DFT results

* Zn2BiNbN4 (Pm), (010) in-plane biaxial strain of -0.75%: DFT-PBEsol longest N–neighbour distance in the first coordination sphere 2.373 Å, strain along the (010) plane normal 0.476 %
* Zr4CN3 (Cmmm): DFT-PBE longest N–neighbour distance in the first coordination sphere 2.331 Å
* Sc2In3AlN6 (Pm), under uniaxial strain of +2% in the [100] direction: DFT (r2SCAN) longest N–neighbour distance in the first coordination sphere 2.406 Å, average transverse strain -0.472 %
* Ge2N2O (Cmc21), under uniaxial strain of +1% in the [010] direction: DFT-PBEsol longest N–neighbour distance in the first coordination sphere 1.850 Å, average transverse strain -0.136 %
* ordered Ge1.5Si1.5N4 (Pm), under uniaxial strain of -3% in the [001] direction: DFT-PBEsol longest N–neighbour distance in the first coordination sphere 1.843 Å, average transverse strain 0.870 %
* Hf2TiNbN4 (Pmmm): DFT-PBEsol longest N–neighbour distance in the first coordination sphere 2.253 Å
* Ca2VN3 (C2/c), 6 GPa: DFT-PBEsol longest N–neighbour distance in the first coordination sphere 1.846 Å, ΔV/V0 -5.101 %
* ordered In0.75Ga0.25N (Pm), (001) in-plane biaxial strain of -1.5%: DFT-PBE longest N–neighbour distance in the first coordination sphere 2.226 Å, strain along the (001) plane normal 1.212 %
* GaAl2N3 (Immm), under uniaxial strain of -0.8% in the [100] direction: DFT-PBEsol longest N–neighbour distance in the first coordination sphere 2.081 Å, average transverse strain 0.145 %
* GeSi5N8 (Pm), +2% uniaxial strain along [100]: DFT-PBE longest N–neighbour distance in the first coordination sphere 1.856 Å, average transverse strain -0.529 %
* In5AlN6 (Cm), 7.5 GPa: DFT-PBEsol longest N–neighbour distance in the first coordination sphere 2.177 Å, ΔV/V0 -4.582 %
* ZrV4N5 (Immm), under uniaxial strain of +1.2% in the [100] direction: DFT (r2SCAN) longest N–neighbour distance in the first coordination sphere 2.265 Å, average transverse strain -0.311 %
* ordered MgGe0.5Si0.5N2 (Pc), under uniaxial strain of -0.8% in the [100] direction: DFT-PBEsol longest N–neighbour distance in the first coordination sphere 2.105 Å, average transverse strain 0.181 %
* Nb5C2N3 (Immm), (001) in-plane biaxial strain of +2.4%: DFT-PBE longest N–neighbour distance in the first coordination sphere 2.285 Å, strain along the (001) plane normal -1.900 %
* ordered Mg0.5Zn0.5SiN2 (Pc), 20 GPa: DFT-PBEsol longest N–neighbour distance in the first coordination sphere 1.724 Å, ΔV/V0 -8.312 %
* In2Al3NP4 (Cm), (010) in-plane biaxial strain of -1%: DFT-PBEsol longest N–neighbour distance in the first coordination sphere 2.196 Å, strain along the (010) plane normal 0.699 %
* ScInAl4N6 (Cm), (001) in-plane biaxial strain of +1.5%: DFT-PBE longest N–neighbour distance in the first coordination sphere 2.229 Å, strain along the (001) plane normal -1.207 %
* Ti2CN (Pmmn): DFT-PBEsol longest N–neighbour distance in the first coordination sphere 2.140 Å
* Nb2CN (Pmm2), -2% biaxial strain in the (100) plane: DFT-PBE longest N–neighbour distance in the first coordination sphere 2.244 Å, strain along the (100) plane normal 0.661 %
* NbNBr (Pmn21), under uniaxial strain of +1.5% in the [100] direction: r2SCAN+D3(BJ) longest N–neighbour distance in the first coordination sphere 2.075 Å, average transverse strain -0.439 %
* Ti3MoCN (Imm2): DFT (r2SCAN) longest N–neighbour distance in the first coordination sphere 2.130 Å
* orthorhombic ZnGeN2 (Pna21), (100) in-plane biaxial strain of -1%: DFT-PBE longest N–neighbour distance in the first coordination sphere 2.054 Å, strain along the (100) plane normal 0.661 %
* ordered Sn0.5Ge1.5SiN4 (Pm), (001) in-plane biaxial strain of +3%: DFT-PBEsol longest N–neighbour distance in the first coordination sphere 2.020 Å, strain along the (001) plane normal -2.329 %
* orthorhombic ZnSiN2 (Pna21): DFT-PBE longest N–neighbour distance in the first coordination sphere 1.765 Å
* ZrSi5N8 (Pm), (100) in-plane biaxial strain of -0.8%: DFT-PBE longest N–neighbour distance in the first coordination sphere 1.832 Å, strain along the (100) plane normal 0.668 %
* YScIn2N4 (Fmmm), under uniaxial strain of +1.5% in the [010] direction: DFT-PBE longest N–neighbour distance in the first coordination sphere 2.539 Å, average transverse strain -0.402 %
* ordered ZnSn0.5Ge0.5N2 (Pc), under uniaxial strain of +0.75% in the [001] direction: DFT-PBE longest N–neighbour distance in the first coordination sphere 2.129 Å, average transverse strain -0.193 %
* InGaN2 (Pmc21), +1.5% uniaxial strain along [010]: DFT-PBEsol longest N–neighbour distance in the first coordination sphere 2.172 Å, average transverse strain -0.434 %
* SiGeN2O (P21), -1% biaxial strain in the (100) plane: DFT-PBEsol longest N–neighbour distance in the first coordination sphere 1.834 Å, strain along the (100) plane normal 0.580 %
* CsReN2F2 (C2/c), under uniaxial strain of +1% in the [100] direction: DFT-PBEsol longest N–neighbour distance in the first coordination sphere 1.744 Å, average transverse strain -0.182 %
* In2AlN2As (Pm), (010) in-plane biaxial strain of -1.6%: DFT-PBEsol longest N–neighbour distance in the first coordination sphere 2.353 Å, strain along the (010) plane normal 1.305 %
* CrWN2 (Pmm2), under uniaxial strain of -1% in the [010] direction: DFT-PBEsol longest N–neighbour distance in the first coordination sphere 2.125 Å, average transverse strain 0.203 %